Calculations on the reaction [C4H9S]* + MoO2Cl2 → Cl* + [C4H9S]MoO2Cl at a full inhibitor layer of butanethiol (bound by BuSH → C4H9S* + ½ H2; 5.4 per nm²) on Pt(111) (clean surface) (1.67 nm² cell) with r2SCAN+rVV10 (remark: not checked against measurements) yield a reaction energy (from the separated reactants to the separated products) of 1.11 eV.
Calculations on CH3OH* → CH3* + OH* on Ir(111) with rev-vdW-DF2 (remark: not checked against measurements) yield a reaction energy (each species adsorbed separately) of -0.03 eV.
Calculations on the etch step (*F)2(*O)3AlF → the surface without it + AlF3(g) (AlF3 leaving; once the site has reacted with 3 HF) on bare alpha-Al2O3(0001) (1.37 nm² cell) with HSE06-D3(BJ)//r2SCAN+rVV10 (remark: not checked against measurements; it's only for a move to another site; other bonds change too) yield a reaction energy (to the adsorbed products, before desorption) of 1.23 eV.
Calculations on the reaction CH3NH2* → CH3NH* + H* on Si-terminated PtSi(011) (axes b < a < c) with rev-vdW-DF2 (remark: not checked against measurements) yield a reaction energy (each species adsorbed separately) of -0.49 eV.
Calculations on AlCl3F* → AlCl3* + F* on the Al-terminated RuAl(100) surface with RPBE//rev-vdW-DF2 (remark: this method puts whole depositions too far uphill) yield a reaction energy (each species adsorbed separately) of 0.16 eV.
Calculations on MoCl5* → MoCl4* + Cl* on the Si-terminated Mo5Si3(110) surface with rev-vdW-DF2 (remark: this method puts whole depositions too far uphill; a bond is so stretched that an adsorbate may be little more than its pieces) yield a reaction energy (each species adsorbed separately) of -1.13 eV.
Calculations on the reaction O-H* + HfCp(NMe2)3 → O-Hf(C5H5)(NMe2)2* + HNMe2 (HfCp(NMe2)3 = (cyclopentadienyl)tris(dimethylamido)hafnium) at a full inhibitor layer of 1,2,4-triazole (bound by triazole + OH* → C2H2N3* + H2O; 3.4 per nm²) on a-SiO2 with a surface OH coverage of 4.1 per nm² (1.45 nm² cell) with HSE06-D3(BJ)//r2SCAN+rVV10 (remark: not checked against measurements; a spectator ligand has slipped on or left its metal; one patch of a glass that a learned potential made; the slab has a lower form) yield a reaction energy (from the separated reactants to the adsorbed products) of 0.26 eV.
Calculations on the Langmuir–Hinshelwood reaction of Mo(acac)2 with atomic oxygen to give Mo(CH3C(O)CHC(CH2)O)(acac)* and OH* on the Mo(321) facet (acac: acetylacetonate) with r2SCAN+rVV10//rev-vdW-DF2 (remark: this method puts whole depositions too far uphill) yield a reaction energy (each species adsorbed separately) of -0.09 eV.
With r2SCAN+rVV10//rev-vdW-DF2, we obtain for the reaction SiHN(CH3)2* → N(CH3)2* + SiH* on Si-terminated IrSi(011) (axes b < a < c) (remark: not checked against measurements) a reaction energy (each species adsorbed separately) of 0.72 eV.
With optB88-vdW//rev-vdW-DF2, we obtain for Ru(CO)3* → Ru(CO)2* + CO* on Ru(10-11) (remark: this method puts whole depositions too far uphill; a ligand is bound by another atom than usual) a reaction energy (each species adsorbed separately) of -0.61 eV.
Calculations on the etch step HCl(g) → Cl (on 3 Y) + H (on 1 O) (HCl splitting its H-Cl bond, starting over Y and O) on surface-fluorinated bixbyite-type Y2O3(111) with 3.1 F atoms/nm² in bridging positions (1.94 nm² cell) with r2SCAN+rVV10 (remark: not checked against measurements) yield a reaction energy (from the separated reactants to the product) of -2.72 eV.
Calculations on the reaction O-H* + RuO4 → O-RuO3(OH)* on a-HfO2 with a surface OH coverage of 6.7 per nm² (1.19 nm² cell) with rev-vdW-DF2//r2SCAN+rVV10 (remark: not checked against measurements; one patch of a glass that a learned potential made) yield a reaction energy (from the separated reactants to the adsorbed products) of 0.23 eV.
Calculations on the reaction Si-O + NH3 → Si-NH2 + H-O of one molecule with one Si-O bond in glassy Al2SiO5 (mean over 3 typical bonds) with PBE0-D3(BJ) on r2SCAN+rVV10 geometries (remark: the same calculation in r2SCAN+rVV10 missed its lab check on reaction energies; a learned potential made the glass; the search is unsure in glasses with a metal; at some sites the attacked bond doesn't fully break) yield a reaction energy (from the free gas and the empty glass, negative if favourable) of 1.12 eV.
With RPBE//rev-vdW-DF2, we obtain for the HI* + Cl* -> HCl* + I* step on the Cu(111) slab (remark: not checked against measurements) a reaction energy (each species adsorbed separately) of -0.68 eV.
Calculations on the reaction COH* → OH* + C* on Si-terminated TaSi2(10-12) with RPBE//rev-vdW-DF2 (remark: not checked against measurements; the surface itself rearranges) yield a reaction energy (each species adsorbed separately) of -0.81 eV.
With rev-vdW-DF2, we obtain for the reaction Rh(CH2CHCH2)3* + H* → Rh(CH2CHCH2)2* + CH3CHCH2* on the Rh(211) surface (remark: this method puts whole depositions too far uphill) a reaction energy (each species adsorbed separately) of -0.84 eV.
With r2SCAN+rVV10, we obtain for the reaction Si-N + HF → Si-F + H-N of one molecule with one Si-N bond in amorphous Si3N4 (at one 1.63 Å bond picked for a low transition state, with the attacked Si bonded to 4 N, and the leaving N to 2 Si at an angle of 113° to the bond) (remark: this method missed its lab check on reaction energies; a learned potential made the glass; the molecule splits at another bond first; the attacked bond doesn't fully break) a reaction energy (from the free gas and the empty glass, negative if favourable) of -1.12 eV.
With r2SCAN+rVV10//rev-vdW-DF2, we obtain for the surface reaction SiH2I2_ads → SiHI2_ads + H_ads on CoSi(100), Co/Si termination (remark: not checked against measurements; an adsorbate has partly split; the slab's lower magnetic state isn't used) a reaction energy (each species adsorbed separately) of -0.28 eV.
Calculations on the surface reaction SiFCH3_ads → CH3_ads + SiF_ads on CoSi2(111), Si termination with optB88-vdW//rev-vdW-DF2 (remark: not checked against measurements) yield a reaction energy (each species adsorbed separately) of 0.30 eV.
With r2SCAN+rVV10//rev-vdW-DF2, we obtain for the reaction HCHO* → CH2* + O* on Ni/Si-terminated NiSi(010) (axes b < a < c) (remark: not checked against measurements) a reaction energy (each species adsorbed separately) of -1.06 eV.
With r2SCAN+rVV10, we obtain for the reaction Mo(NMe2)4 → C8H23MoN4* + H* (by C-H scission; Mo(NMe2)4 = tetrakis(dimethylamido)molybdenum) on W(110) (clean surface) (1.13 nm² cell) (remark: not checked against measurements; other bonds change too) a reaction energy (from the separated reactants to the adsorbed products) of -6.15 eV.
With rev-vdW-DF2 on r2SCAN+rVV10 geometries, we obtain for the reaction Si-O + HCl → Si-Cl + H-O of one molecule with one Si-O bond in SiCO glass without hydrogen (carbon content 9 at.%, represented by Si42C10O64) (at one 1.66 Å bond picked as typical, with the attacked Si bonded to 3 O and 1 C, and the leaving O to 2 Si at an angle of 129° to the bond) (remark: the same calculation in r2SCAN+rVV10 missed its lab check on reaction energies; the glass is a bond-switching model) a reaction energy (from the free gas and the empty glass, negative if favourable) of 1.36 eV.
With optB88-vdW//r2SCAN+rVV10, we obtain for the reaction BuPO3H2 → O2P(OH)Bu* + H* (by O-H scission, with the H going to the surface's N; BuPO3H2 = butylphosphonic acid) on bare (100) face of TiN (1.16 nm² cell) (remark: not checked against measurements) a reaction energy (from the separated reactants to the adsorbed products) of -2.50 eV.
Calculations on the reaction O-H* + RuO4 → O-RuO3(OH)* on (0001) face of 4H-SiC with a single OH on every outermost silicon (0.98 nm² cell) with optB88-vdW//r2SCAN+rVV10 (remark: not checked against measurements; on the hexagonally stacked one of this polytype's two terraces; the path was followed in a higher electronic state) yield a reaction energy (from the separated reactants to the adsorbed products) of 0.71 eV.